First-principles data

formula, space group, case, theory, remark, result, expt.
orthorhombic NaHgIn4(131) slab, Cmmm, -, r2SCAN, -, workfunction 3.7 eV, -
trigonal barium zincate, P3121, -, a fit to the RPA's screening (on r²SCAN's bands), -, range-separation parameter 1.34 Å⁻¹, -
rhombohedral Sc4GeS2, R-3m, -, r²SCAN+rVV10, -, volume 20 Å3/atom, -
CsPtTl4, Pmma, -, r2SCAN, -, spin polarization of the current (negative for minority spin) 0.00 %; min. plasma freq. over all directions 1.66 eV; highest Drude plasma frequency along any direction 3.36 eV; ρ_0λ 31.6 10⁻¹⁶ Ω m²; ρ × λ (best axis) 23.7 10⁻¹⁶ Ω m²; highest ρλ among the transport axes 68.2 10⁻¹⁶ Ω m², -
orthorhombic Na2UTeO7, Ama2, -, r2SCAN, -, rigidity modulus 49 GPa; E 123 GPa, -
hexagonal SmPd2Al3, P6/mmm, -, r2SCAN, -, B_0 121 GPa, -
tetragonal zirconia, -, -, r2SCAN, -, B_0 188 GPa, "ZrO2 (ZrO2 type, 7-coordinated, P21/c): bulk modulus = 210 GPa"
monoclinic KHf3Te6, C2/m, -, r2SCAN, -, volume 37 Å3/atom, -
hexagonal Cr3AlC2, P-6m2, -, r2SCAN, -, crystallographic density D_x 5.34 g/cc; E_compound − E_competing phases 69 meV/atom; energy of cohesion 4.90 eV atom⁻¹; DOS at E_F 0.67 per eV per atom, -
tetragonal ordered Mg0.5Cd0.5SnAs2, I-4, -, an optimally tuned hybrid with spin-orbit coupling, -, calculated bandgap 0.8 eV, -
hexagonal calcium monophosphide, P-62m, -, r2SCAN, -, maximum directional lattice thermal conductivity at room temperature from the Boltzmann transport equation with r2SCAN 8.98 W/mK; fraction of bulk lattice thermal conductivity retained at a grain size of 50 nm at room temperature (r2SCAN) 59.3 %, -
Li5Sr2Al5, P-6m2, spin-orbit: if heavy, anisotropic Eliashberg theory in r²SCAN, -, "superconducting transition temperature from anisotropic Eliashberg theory in r2SCAN, including any correction for spin-orbit coupling 0.0 K", -
monoclinic NaNbO(P2O7), P21/c, -, r2SCAN, -, high-frequency relative permittivity 2.69; frequency of the lowest Γ-point optical mode 54 cm-1; highest zone-centre phonon wavenumber with the longitudinal-optical (LO) correction 1314 cm-1, -
orthorhombic Ba3Ir, Pnma, -, r2SCAN, -, crystallographic density D_x 5.99 g/cc; E_compound − E_competing phases 88 meV/atom; energy of cohesion 3.44 eV atom⁻¹; DOS at E_F 0.80 per eV per atom, -
orthorhombic Sc3IrO, Cmcm, -, r2SCAN, -, volume 16 Å3/atom, -
orthorhombic Ba2ZnSb2, Ibam, -, Boltzmann equation in r²SCAN, -, "fraction of the phonon thermal conductivity carried by interband tunneling at room temperature (r2SCAN BTE) 6.75 %; κ_L anisotropy (max/min) at room temperature from the r²SCAN phonon BTE 1.41; lowest directional κ_L at room temperature (r2SCAN) 1.20 W/mK; ⟨Γ/ω⟩ (phonon BTE, r2SCAN, 300 K) 1.88 %; direction-averaged lattice contribution to the thermal conductivity at room temperature from Boltzmann transport theory at the r2SCAN level 1.45 W/mK", -
orthorhombic barium disilicide, -, -, r2SCAN, -, maximum directional lattice thermal conductivity at room temperature from the Boltzmann transport equation with r2SCAN 1.59 W/mK, -
cubic MgTi4O8, F-43m, -, "r²SCAN, for the best-conducting or the mean polarisation", above a zero of ε1 at 0.16 eV that is too damped to count, lowest plasmon energy (best-conducting or mean polarization) 1.61 eV, -
cubic NaCaP, F-43m, -, r²SCAN0, -, formation energy from the elements -1.0 eV atom⁻¹, -
Sc3AsTe3, Pm-3m, -, HSE06 with spin-orbit coupling, -, calculated bandgap 0.0 eV, -
BaAu4Ga4, P42/nmc, -, r2SCAN, -, formation energy from the elements -0.5 eV atom⁻¹, -
cubic KPd4F12, Im-3, -, r2SCAN, -, net spin moment 0.0 Bohr magnetons per atom, -
cubic BaW4O12, Im-3m, temperature: 300, Boltzmann equation in the hybrid HSE06, "without scattering by electrons; metallic, and in good metals electrons carry most of the heat; the lattice part leaves out scattering by electrons, so may be too high", "average lattice thermal conductivity at room temperature from the Boltzmann transport equation (HSE06) 16.82 W/mK; lattice thermal conductivity along the least conductive direction at room temperature (BTE, HSE06) 16.82 W/mK; κ_ph anisotropy ratio (max/min, 300 K, HSE06-BTE) 1.00", -
monoclinic NaMn3Br8, C2/m, -, "r²SCAN+U+rVV10, quasi-harmonic to first order", -, "α_V/3 (300 K, r2SCAN+U) 28.8 ×10⁻⁶ K⁻¹; r2SCAN+U Grüneisen parameter γ at room temperature 1.03; αK_T at room temperature from r²SCAN+U 1.55 MPa/K", -